{"compound": "Cu2NiSi", "space_group": "P4/mmm", "method": "r2SCAN meta-GGA", "field gradient Vzz (Cu) [×10²¹ V/m²]": -4.41, "field gradient's asymmetry (Cu)": 0.32, "quadrupole coupling size (Cu) [MHz]": 23.4, "highest NQR line (Cu) [MHz]": 11.9, "field gradient Vzz (Ni) [×10²¹ V/m²]": -5.54, "field gradient's asymmetry (Ni)": 0.00}
{"compound": "intermetallic ScCu₂Zn₉", "space_group": "#191", "method": "r2SCAN meta-GGA", "field gradient Vzz (Sc) [×10²¹ V/m²]": -0.58, "field gradient's asymmetry (Sc)": 0.00, "quadrupole coupling size (Sc) [MHz]": 3.07, "highest NQR line (Sc) [MHz]": 0.657, "field gradient Vzz (Cu) [×10²¹ V/m²]": 1.84, "field gradient's asymmetry (Cu)": 0.00}
{"compound": "rubidium lithium manganese selenide (RbLiMnSe₂)", "space_group": "#119", "method": "r2SCAN+rVV10", "field gradient Vzz (Rb) [×10²¹ V/m²]": -0.63, "field gradient's asymmetry (Rb)": 0.01, "quadrupole coupling size (Rb) [MHz]": 2.04, "highest NQR line (Rb) [MHz]": 1.02, "field gradient Vzz (Li) [×10²¹ V/m²]": 0.00, "field gradient Vzz (Mn) [×10²¹ V/m²]": 1.70}
{"compound": "scandium molybdenum tin carbide (Sc₄Mo₂Sn₃C₃)", "space_group": "#15", "method": "r2SCAN meta-GGA", "field gradient Vzz (Mo) [×10²¹ V/m²]": 5.06, "field gradient's asymmetry (Mo)": 0.59, "quadrupole coupling size (Mo) [MHz]": 2.69, "highest NQR line (Mo) [MHz]": 0.761}
{"compound": "cesium indium actinium iodide (CsIn₂AcI₆)", "space_group": "#146", "method": "r2SCAN+rVV10", "field gradient Vzz (Cs) [×10²¹ V/m²]": 3.90, "field gradient's asymmetry (Cs)": 0.00, "quadrupole coupling size (Cs) [MHz]": 0.324, "highest NQR line (Cs) [MHz]": 0.069, "field gradient Vzz (Ac) [×10²¹ V/m²]": -3.10, "field gradient's asymmetry (Ac)": 0.00}
{"compound": "AsO₆PdSr", "space_group": "#149", "method": "r2SCAN meta-GGA", "field gradient Vzz (Sr) [×10²¹ V/m²]": -7.81, "field gradient's asymmetry (Sr)": 0.00, "quadrupole coupling size (Sr) [MHz]": 57.6, "highest NQR line (Sr) [MHz]": 9.60, "field gradient Vzz (As) [×10²¹ V/m²]": 1.88, "field gradient's asymmetry (As)": 0.00}
{"compound": "yttrium palladium copper germanide (Y₂Pd₃CuGe₄)", "space_group": "#115", "method": "r2SCAN meta-GGA", "field gradient Vzz (Y) [×10²¹ V/m²]": 3.64, "field gradient's asymmetry (Y)": 0.12, "field gradient Vzz (Cu) [×10²¹ V/m²]": -0.02}
{"compound": "CsKSn2Sb2", "space_group": "P3m1", "method": "r2SCAN+rVV10", "field gradient Vzz (Cs) [×10²¹ V/m²]": -9.05, "field gradient's asymmetry (Cs)": 0.00, "quadrupole coupling size (Cs) [MHz]": 0.751, "highest NQR line (Cs) [MHz]": 0.161, "field gradient Vzz (K) [×10²¹ V/m²]": -0.56, "field gradient's asymmetry (K)": 0.00}